Computed values

RuCo2Ni3Al6 (I4mm), neutral Co vacancy (14-fold site), 24-atom cell, from the pure elements by PET-OMat-S (machine-learned potential) → E<sub>f</sub> 1.01 eV
InCa<sub>6</sub>O<sub>8</sub> (#225), In<sub>Ca</sub><sup>0</sup> center, 30-atom supercell, elemental reference states by MS-B86bl (remark: doubtful: it includes the strain energy of another functional's geometry) → E<sub>f</sub> 1.23 eV
MnKCl<sub>3</sub> (#2), Vac<sub>Cl</sub><sup>0</sup> center (site 1 of 3), 30-atom supercell, elemental reference states by r²SCAN (remark: doubtful: the run may have ended in a false, metastable or unconverged electronic or spin state) → E<sub>f</sub> 4.29 eV
In<sub>8</sub>P<sub>6</sub>AsSb (#6), Sb<sub>In</sub><sup>0</sup> center (site 3 of 8), 32-atom supercell, elemental reference states by mBEEF (remark: doubtful: it includes the strain energy of another functional's geometry) → E<sub>f</sub> 1.93 eV
Mg7Au2In (I4/mmm), neutral In vacancy, 50-atom cell, from the pure elements by HSE06 (remark: doubtful: it includes the strain energy of another functional's geometry) → E<sub>f</sub> 1.44 eV
PtIr<sub>2</sub>Sc<sub>4</sub> (#166), Vac<sub>Sc</sub><sup>0</sup> center (11-fold site), 28-atom supercell, elemental reference states by r²SCAN → E<sub>f</sub> 3.24 eV
WNbSiC<sub>3</sub> (#156), Si<sub>W</sub><sup>0</sup> center, 24-atom supercell, elemental reference states by r²SCAN (remark: doubtful) → E<sub>f</sub> -0.87 eV
Ce<sub>5</sub>Si<sub>3</sub> (#140), Vac<sub>Si</sub><sup>0</sup> center (9-fold site), supercell of 32 atoms, under cerium-rich conditions by r²SCAN (remark: doubtful: it includes the strain energy of another functional's geometry) → E<sub>f</sub> 0.85 eV
W<sub>2</sub>K<sub>4</sub>OCl<sub>10</sub> (#139), Vac<sub>K</sub><sup>0</sup> center (10-fold site), 34-atom supercell, elemental reference states by PBEsol → E<sub>f</sub> 2.47 eV
Mn<sub>5</sub>B<sub>2</sub>Ge (#69), B<sub>Ge</sub><sup>0</sup> center, 32-atom supercell, elemental reference states by r²SCAN (remark: doubtful: it includes the strain energy of another functional's geometry) → E<sub>f</sub> -0.81 eV
Zr<sub>8</sub>NO<sub>3</sub> (#12), Vac<sub>Zr</sub><sup>0</sup> center (site 1 of 3), 36-atom supercell, elemental reference states by HSE06 (remark: doubtful: it includes the strain energy of another functional's geometry) → E<sub>f</sub> 3.65 eV
Ga<sub>2</sub>PtCo<sub>2</sub>IrMn<sub>2</sub> (#115), Ir<sub>Co</sub><sup>0</sup> center (site 2 of 2), 32-atom supercell, elemental reference states by r²SCAN → E<sub>f</sub> -0.40 eV